Calculated properties

We ran PBE0-D3(BJ) on r²SCAN+rVV10 geometries on the reaction Ta-O + NH3 → Ta-NH2 + H-O of one molecule with one Ta-O bond in Ta2O5 glass (for one representative 2.02 Å Ta–O bond, attacked Ta coordinated by 6 O, leaving O by 2 Ta, Ta–O–Ta angle 167°) (remark: a learned potential made the glass; the attacked bond doesn't fully break; a higher saddle may lie on the way) and found that its calculated HOMO–LUMO gap of the transition-state cell at Γ is 5.05 eV.
We ran PBE0-D3(BJ) on r²SCAN+rVV10 geometries on the reaction Si-N + HF → Si-F + H-N of one molecule with one Si-N bond in silicon-rich hydrogenated amorphous silicon nitride (SiN:H) with 13% H (modelled as Si52N56H16) (at one 1.71 Å bond picked as typical, with the attacked Si bonded to 1 H and 3 N, and the leaving N to 3 Si at angles of 115° and 118° to the bond) (remark: the glass is a bond-switching model) and found that its calculated gamma-point energy gap of the simulation cell before exposure to the molecule is 4.09 eV and its calculated cell bandgap at the Γ point with the molecule adjacent, prior to reaction is 4.06 eV.
We ran r²SCAN+rVV10 on the reaction B-N + HF → B-F + H-N of one molecule with one B-N bond in amorphous Si28B24N54C8H10 cell representing SiBCN with 8 at.% H (at one 1.44 Å bond picked for a low transition state, with the attacked B bonded to 3 N, and the leaving N to 1 H, 1 B and 1 Si at angles of 116° and 118° to the bond) (remark: the glass is a bond-switching model; this glass's gap and easiest reactions may be those of defects; the attacked bond doesn't fully break) and found that its calculated cell bandgap at the Γ point after the reaction is 2.17 eV.
When the reaction Sc-O + H2O → Sc-OH + H-O of one molecule with one Sc-O bond in Sc2O3 glass (one bond chosen for a low-lying TS, d(Sc–O) = 2.02 Å, ∠Sc–O–Sc = 98° and 123° from this bond, 6 O on the attacked Sc, 3 Sc on the leaving O) is calculated with PBE0-D3(BJ) on r²SCAN+rVV10 geometries (remark: a learned potential made the glass; the attacked bond doesn't fully break), the calculated HOMO–LUMO gap of the transition-state cell at Γ is 6.38 eV and the calculated cell bandgap at the Γ point after the reaction is 6.41 eV.
When the reaction Si-H + NH3 → Si-NH2 + H2 of one molecule with one Si-H bond in hydrogenated amorphous silicon carbon nitride (SiCN:H) with 39 at.% H (model composition Si36N22C28H54) (scissile bond 1.49 Å, one site picked for a low-lying TS, Si reaction center bound to 1 H, 1 N and 2 C, departing H bound to 1 Si) is calculated with PBE0-D3(BJ) on r²SCAN+rVV10 geometries (remark: the glass is a bond-switching model; the highest of 2 saddles), the calculated HOMO–LUMO gap of the transition-state cell at Γ is 5.33 eV.
When the reaction Si-C + NH3 → Si-NH2 + H-C of one molecule with one Si-C bond in a-SiC:H with 42 at.% H (modeled as Si40C44H60) (at one 1.92 Å Si–C bond selected for a low transition-state energy, attacked Si coordinated by 1 H and 3 C, leaving C by 4 Si at 82°, 110° and 130° to that bond) is calculated with PBE0-D3(BJ) on r²SCAN+rVV10 geometries (remark: the glass is a bond-switching model; the molecule falls apart with no barrier), the calculated cell bandgap at the Γ point after the reaction is 4.51 eV.
When the reaction Hf-O + CH3OH → Hf-OCH3 + H-O of one molecule with one Hf-O bond in HfO2 glass (at one 2.25 Å bond selected for low product energy, attacked Hf coordinated by 6 O, leaving O by 3 Hf, Hf–O–Hf angles of 106° and 140° to the breaking bond) is calculated with r²SCAN+rVV10 (remark: a learned potential made the glass), the calculated gamma-point energy gap of the simulation cell before exposure to the molecule is 4.54 eV.
We ran r²SCAN+rVV10 on the reaction Hf-O + HF → Hf-F + H-O of one molecule with one Hf-O bond in HfAl2O5 glass (one site picked for a low TS, d(Hf–O) = 2.01 Å, CN(attacked Hf) = 6 O, CN(leaving O) = 2 Al + 1 Hf, angles to the bond at O = 107°, 136°) (remark: a learned potential made the glass; the molecule falls apart with no barrier; the attacked bond doesn't fully break) and found that its calculated cell bandgap at the Γ point after the reaction is 4.48 eV.
We ran r²SCAN+rVV10 on the reaction Ga-O + HF → Ga-F + H-O of one molecule with one Ga-O bond in InGaZnO4 glass (for cleavage of an individual 1.91 Å Ga–O bond chosen for a low-lying transition state, target Ga bearing 5 O, departing O shared by 2 Ga and 1 In at 104° and 105° to that bond) (remark: a learned potential made the glass) and found that its calculated gamma-point energy gap of the simulation cell before exposure to the molecule is 1.43 eV.
We ran PBE0-D3(BJ) on r²SCAN+rVV10 geometries on the reaction Si-Si + HF → Si-F + H-Si of one molecule with one Si-Si bond in amorphous Si44O66 (SiOₓ, x = 1.5) (for one 2.33 Å bond taken as typical, between an attacked Si with 1 O and 3 Si nearest neighbours and a leaving Si with 3 O and 1 Si at 105°, 110° and 115° to the bond) (remark: the glass is a bond-switching model) and found that its calculated gamma-point energy gap of the simulation cell before exposure to the molecule is 4.58 eV, its calculated cell bandgap at the Γ point with the molecule adjacent, prior to reaction is 4.64 eV, its calculated HOMO–LUMO gap of the transition-state cell at Γ is 4.60 eV and its calculated cell bandgap at the Γ point after the reaction is 4.52 eV.
We ran PBE0-D3(BJ) on r²SCAN+rVV10 geometries on the reaction Si-O + HF → Si-F + H-O of one molecule with one Si-O bond in Hf2Si2O5N2 glass (at a typical Si–O–Si linkage of 132°, breaking bond 1.63 Å, target Si bonded to 1 O and 3 N, leaving O to 2 Si) (remark: a learned potential made the glass) and found that its calculated gamma-point energy gap of the simulation cell before exposure to the molecule is 4.85 eV.
We ran PBE0-D3(BJ) on r²SCAN+rVV10 geometries on the reaction Ta-N + H2O → Ta-OH + H-N of one molecule with one Ta-N bond in amorphous Ta3N5 (at one 2.06 Å bond picked for a low transition state, with the attacked Ta bonded to 6 N, and the leaving N to 3 Ta at angles of 103° and 119° to the bond) (remark: a learned potential made the glass; the attacked bond doesn't fully break) and found that its calculated HOMO–LUMO gap of the transition-state cell at Γ is 3.04 eV and its calculated cell bandgap at the Γ point after the reaction is 3.05 eV.
When the reaction Ge-S + H2O → Ge-OH + H-S of one molecule with one Ge-S bond in amorphous GeS2 (at one 2.15 Å bond picked for a low transition state, with the attacked Ge bonded to 3 S, and the leaving S to 2 Ge at an angle of 105° to the bond) is calculated with r²SCAN+rVV10 (remark: a learned potential made the glass; the attacked bond doesn't fully break), the calculated HOMO–LUMO gap of the transition-state cell at Γ is 1.84 eV and the calculated cell bandgap at the Γ point after the reaction is 1.69 eV.
When the reaction B-N + H2 → B-H + H-N of one molecule with one B-N bond in sp²-bonded amorphous BN (one bond chosen for a low-lying TS, d(B–N) = 1.48 Å, ∠B–N–B = 102° and 143° from this bond, 3 N on the attacked B, 3 B on the leaving N) is calculated with PBE0-D3(BJ) on r²SCAN+rVV10 geometries (remark: the glass is a bond-switching model), the calculated gamma-point energy gap of the simulation cell before exposure to the molecule is 4.21 eV, the calculated cell bandgap at the Γ point with the molecule adjacent, prior to reaction is 4.21 eV and the calculated cell bandgap at the Γ point after the reaction is 4.29 eV.
When the reaction Si-O + H2 → Si-H + H-O of one molecule with one Si-O bond in OSG network (SiCOH) of composition Si30C10O55H30 with a third as many CH3 groups as silicon atoms (attack at Si bearing 3 O and 1 C, leaving O attached to 2 Si with a bond angle of 145°, at one 1.63 Å bond selected for a low-energy product) is calculated with r²SCAN+rVV10 (remark: the glass is a bond-switching model), the calculated gamma-point energy gap of the simulation cell before exposure to the molecule is 6.16 eV, the calculated cell bandgap at the Γ point with the molecule adjacent, prior to reaction is 6.21 eV, the calculated HOMO–LUMO gap of the transition-state cell at Γ is 5.33 eV and the calculated cell bandgap at the Γ point after the reaction is 6.13 eV.
We ran PBE0-D3(BJ) on r²SCAN+rVV10 geometries on the reaction Si-O + H2O → Si-OH + H-O of one molecule with one Si-O bond in ZrSiO4 glass (attack at Si 4-fold coordinated by O, leaving O linked to 1 Si and 2 Zr at 90° and 171° to the reacting bond, one 1.62 Å bond chosen for low product energy) (remark: a learned potential made the glass) and found that its calculated gamma-point energy gap of the simulation cell before exposure to the molecule is 6.26 eV and its calculated cell bandgap at the Γ point with the molecule adjacent, prior to reaction is 6.28 eV.